Computed values

An As_Se center in a sheet of SiSSe (1 in 12) was studied in DFT-PBE (remark: doubtful), where its net spin magnetisation per cell equals 0.987 μ_B.

Within SCAN, Al substituting for Si in GeSi2O6 (C2) (25% Al) is found to have a net spin magnetisation per cell of 1 μ_B and a maximum local spin moment of 0.235 μ_B.

Within DFT-PBEsol, a K_Ba center in tetragonal BaMn2Sb2 (I4/mmm, #139) (1 in 5) (remark: doubtful) is found to have a net spin magnetisation per cell of 0.006 μ_B and a maximum local spin moment of 3.475 μ_B.

Within RPBE, a V_As^× center in tetragonal ordered InP0.5As0.5 (P-4m2, #115) (32-atom cell) (remark: doubtful) is found to have a net spin magnetisation per cell of 0.497 μ_B and a maximum local spin moment of 0.028 μ_B.